DFT (r2SCAN) run on AlB2N2P (I-4m2, #119) finished: reciprocal of the direction-averaged inverse hole effective mass = 0.393 m_0
PBE+D4 run on magnesium zinc oxide (MgZn2O3) (I-4m2, #119) finished: reciprocal of the direction-averaged inverse hole effective mass = 0.654 m_0
WC run on tetragonal lithium indium oxide, -1% biaxial strain in the (001) plane finished: reciprocal of the direction-averaged inverse hole effective mass = 0.966 m_0
DFT-PBEsol run on wurtzite AlN (P63mc), +1% biaxial strain in the (0001) plane finished: reciprocal of the direction-averaged inverse hole effective mass = 0.641 m_0, Hill shear modulus = 117.8 GPa, Young's modulus (Voigt–Reuss–Hill average) = 292.9 GPa, elastic stiffness coefficient c11 = 362.5 GPa, elastic stiffness coefficient c12 = 123.2 GPa; vs lab value: unstrained AlN (P63mc): shear modulus = 130 GPa, Young's modulus = 320 GPa (ceramic, hot isostatically pressed); unstrained AlN (wurtzite, P63mc): C11 = 410 GPa (300 K), C12 = 140 GPa (300 K)
DFT-PBEsol run on ordered K1.25Na0.75O (P-43m, #215) (remark: doubtful) finished: reciprocal of the direction-averaged inverse hole effective mass = 5.090 m_0
PBE+D3(BJ) run on zinc-blende boron phosphide (F-43m, #216) finished: reciprocal of the direction-averaged inverse hole effective mass = 0.285 m_0
MS2 run on Na3LiH4 (Pm-3m) finished: reciprocal of the direction-averaged inverse hole effective mass = 1.060 m_0
GLLB-SC run on BeCdSSe (P3m1, #156), -2.25% biaxial strain in the (0001) plane, other dimensions held finished: reciprocal of the direction-averaged inverse hole effective mass = 0.447 m_0